DFT-PBEsol predicts that CaAu<sub>2</sub>AgZn<sub>2</sub> [P-3m1, No. 164] (-2% biaxial strain in the (0001) plane) has a DOS within ~0.2 eV of E<sub>F</sub> of 0.359 states/eV per atom, a strain energy E<sub>s</sub> of 7.381 meV/atom and an average in-plane normal stress (+ tensile, − compressive) of -3.470 GPa.

MS-PBEl gives Si5C [P3m1] a DOS within ~0.2 eV of E<sub>F</sub> of 0.033 states/eV per atom.

r²SCAN+SOC predicts that AgSn<sub>2</sub>Sb [R3m, No. 160] has a DOS within ~0.2 eV of E<sub>F</sub> of 0.479 states/eV per atom and a Fermi-surface average of v<sub>F</sub> of 8.553 10⁵ m/s.

r²SCAN+SOC gives IrB<sub>3</sub> [P-6m2, No. 187] a DOS within ~0.2 eV of E<sub>F</sub> of 0.389 states/eV per atom and a Fermi-surface average of v<sub>F</sub> of 5.707 10⁵ m/s.